At the LDA level, V_P^0 (site 6 of 7) in GaAl6P7 (Cm) (42-atom cell) (remark: doubtful: the moment doesn't fit the electron count, so bands are partly filled on this k-mesh) shows a M_tot per cell of 0.820 Bohr magnetons and a largest on-site spin moment of 0.113 Bohr magnetons. At the PBE level, a (100)-oriented Zn2CdS3 surface (Cmc2_1) (17.8 Å film) shows a VBM depth below vacuum of 6.18 eV. At the HSEsol level, a (11-20) film of LuScSbBi (about 9 Å thick, with P for the outermost Bi) shows an E_vac − E_CBM of 3.78 eV. At the PBEsol level, In4GaP5 (R3m) shows a volume per atom of 24.3 Å³ per atom. At the PBE+D3(BJ) level, Br_Se (site 4 of 7) in Hf4Se7Te (Pm) (1 in 14) shows a lattice parameter a of 6.453 Å, a unit-cell parameter b of 3.714 Å, a length of lattice vector c of 12.46 Å, an avg. dopant–NN distance (3 neighbors) of 2.787 Å and a ΔV/V (per-atom volumes) of 0.070 %. According to PBE, V_Si^0 (site 1 of 2) in HfZrSi2O8 (I-4m2) (36-atom cell, from the pure elements) (remark: doubtful: it includes the strain energy of another functional's geometry) has an energy of formation of 14.29 eV. According to HSE06, In2YAl3N6 (Cm) has a theoretical VBM–CBM gap of 2.67 eV. According to PBE, Sc2AlGaN4 (Cm) has an average electronic part of the relative permittivity of 8.751 and a n∞ (orientational average) of 2.958. At the PET-OMat-S (machine-learned potential) level, Se substituting for As (site 5 of 6) in In2AlAs3 (P3m1) (1 in 24) shows a substitutional energy of -0.51 eV. According to PBE0@PBE, a (11-20)-oriented In2AlSb3 surface (P3m1) (6.8 Å film) has a theoretical lowest direct bandgap of 1.640 eV. At the PBE level, Ru_Ir in IrPtSi2 (Pmn2_1) (12.5% Ru) (remark: doubtful: the average over energy may be far from the value at the Fermi level itself, and can even change the other way) shows an electronic DOS in a window of about ±0.4 eV centered on the Fermi energy of 0.172 states/eV per atom. According to optB86b-vdW, Al_Sc in Sc2InN3 (Immm) (1 in 10) (remark: doubtful: it includes the strain energy of another functional's geometry) has a substitutional energy of 2.14 eV.